Computed values

Cu$_9$Au$_2$Ge (space group #123) was studied in r2SCAN, where its calculated E$_g$ equals 0.00 eV. A neutral vacancy on the O sublattice in LuTiTaO$_6$ (space group #14) was studied in r2SCAN, where its net moment change per monovacancy (ΔM$_{vac}$) equals 0.00 μ_B. Within r2SCAN+rVV10, RbPt$_2$Te$_3$ (space group #166) is found to have a formation enthalpy of -0.65 eV atom⁻¹. Sb2AsSe (space group R-3m) was studied in r2SCAN+rVV10, where its V/N equals 25.1 Å^3/atom. Gd$_8$Al$_7$MoO$_{24}$ (space group #2) was studied in r2SCAN, where its V/N equals 10.7 Å^3/atom. Within band alignment in G0W0 (on r2SCAN's bands), the (010) surface of BaBe(PO$_4$)F (space group #9) is found to have an ionisation potential of the most stable crystal face from one-shot GW of 9.64 eV and a depth of the G0W0 conduction band minimum below the vacuum level at the most stable surface of -0.15 eV. Hf$_5$Pb$_3$ (space group #193) was studied in r2SCAN, where its density equals 13.84 g/cm^3, its signed distance to the hull of all other phases (positive above) equals 20 meV/atom, its crystal binding energy relative to isolated atoms equals 5.15 eV atom⁻¹ and its D(E$_F$) equals 0.54 per eV per atom. Within r2SCAN+rVV10, CsNi$_2$Se$_2$ (space group #139) is found to have a density of 6.13 g/cm^3, a crystal binding energy relative to isolated atoms of 3.85 eV atom⁻¹ and a D(E$_F$) of 0.671 per eV per atom. Within r2SCAN+U, Ni2Fe3Nb(PO4)6 (space group R3) is found to have a formation enthalpy of -2.26 eV atom⁻¹. Zr2TiSiO8 (space group P2) was studied in HSE06, where its calculated E$_g$ equals 4.15 eV. Within HSE06+D3, Ga$_2$BiP (space group #122) is found to have a calculated minimum direct energy gap of 0.80 eV, a calculated band gap including spin-orbit coupling of 0.50 eV, a density of 6.48 g/cm^3 and a signed distance to the hull of all other phases (positive above) of 63 meV/atom. BaMg$_7$Cd$_{16}$Se$_{16}$S$_8$ (space group #6) was studied in HSEsol, where its calculated band gap including spin-orbit coupling equals 2.22 eV, its density equals 4.71 g/cm^3 and its signed distance to the hull of all other phases (positive above) equals 63 meV/atom. AgCd2GaS4 (space group Pmn21) was studied in the study of doping limits (r2SCAN, against HSE06's band edges), where its E$_C$ − E$_F$ at the n-type doping limit equals 0.25 eV, its p-type pinning energy relative to the VBM equals 0.70 eV and its higher of the two doping limits, each measured into the gap from its band edge equals 0.70 eV. Within G0W0@r2SCAN, Zr$_3$SnO$_8$ (space group #3) is found to have a calculated electronic energy gap E$_g$ in the G0W0 approximation of 5.68 eV. Within the study of doping limits (r2SCAN+rVV10, against HSE06's band edges), ZrSe$_2$S (space group #11) is found to have a p-type pinning energy relative to the VBM of -0.30 eV. Within r2SCAN+rVV10, ZrBe$_2$ (space group #191) is found to have a density of 4.45 g/cm^3, a signed distance to the hull of all other phases (positive above) of 25 meV/atom, a crystal binding energy relative to isolated atoms of 4.77 eV atom⁻¹ and a D(E$_F$) of 0.56 per eV per atom. In experiments on it, the density is 4.429 g/cm³ (X-ray density). Zr$_4$BeN$_2$ (space group #63) was studied in r2SCAN, where its modulus of rigidity equals 115 GPa and its Young's modulus (Y) equals 283 GPa. Within r2SCAN+rVV10, Rb$_2$PdF$_5$ (space group #123) is found to have a formation enthalpy of -2.37 eV atom⁻¹. Within r2SCANh, Zn16Ge8Si7BN32 (space group P1) is found to have a calculated E$_g$ of 0.96 eV. Within r2SCAN, KNaCl$_2$ (space group #166) is found to have a bulk modulus B of 23 GPa. Within r2SCAN+rVV10, Ag$_2$CdSiS$_4$ (space group #121) is found to have a V/N of 21.9 Å^3/atom. La2NiSi (space group Amm2) was studied in r2SCAN, where its formation enthalpy equals -0.57 eV atom⁻¹. HgCd$_3$Te$_4$ (space group #215) was studied in HSE06 with spin-orbit coupling where it matters, at 300 K, where its hole density-of-states effective mass (HSE06) equals 0.74 mₑ. Zr$_3$TiO$_8$ (space group #121) was studied in r2SCAN, where its energy of the self-trapped electron level below the conduction band edge equals 1.71 eV, its self-trapping energy E$_{ST}$ for electrons equals 0.80 eV and its depth of the self-trapped electron level on Zr equals 0.00 eV.